{"compound": "Ti3Ta2NbC6", "space_group": "P2/m", "method": "DFT (r2SCAN)", "formation energy from the elements [eV/atom]": -0.94}